First-principles data

DFT (r2SCAN) run on Sc2GaTe in Cmcm finished: colour CIELAB (L*) = 67, colour CIELAB (a*) = 1, colour CIELAB (b*) = 5, colour CIELAB (C*) = 5